Simulation summary

Q: What does optB88-vdW on rev-vdW-DF2 geometries give for an ordered monolayer of the phosphonic acid C6H7O3P (R-PO(OH)2 → RPO3H* + H*, R = phenyl, H* on a surface anion) on bare tetragonal SrTiO3(001), SrO-ended (coverage 4.95 molecules nm⁻², 3 per surface cell) (remark: not checked against measurements)?
A: The ΔE_rxn per molecule (vs uncoated surface + gas, negative if favourable) is -3.24 eV.

Task: estimate the RPBE//rev-vdW-DF2 result for the reaction Ta(NH)I3* → Ta(HI)NI2* on N-terminated ε-TaN(10-11) (remark: a pose with a barely broken bond is lower; the path's real top is probably higher; only an estimate, as no saddle converged).
Answer: activation energy from the adsorbed reactant 0.95 eV

Q: What does ωB97M-V//ωB97X-D3(BJ) give for the reactant complex of the gas-phase protolysis Mo((CH3)3CN)2Cl2 + CH3OH → Mo((CH3)3CN)2(CH3O)Cl + HCl (singlet state) (remark: not checked against measurements)?
A: The relative enthalpy ΔH at 298 K (isolated reactants taken as zero) is -52.9 kJ/mol.

Task: estimate the r2SCAN on HSE06 geometries result for a H–Si defect pair (H_i–Si_In) in cubic indium monophosphide [F-43m] (charge +1, spin 1/2, about C3v symmetry, nucleus: P with 4 In at 2.55 to 2.56 Å, 8.67 Å from the atom with the most spin, mean of 3 alike) (remark: this charge is never the stable one).
Answer: Voronoi spin population of the atom 0.015 electrons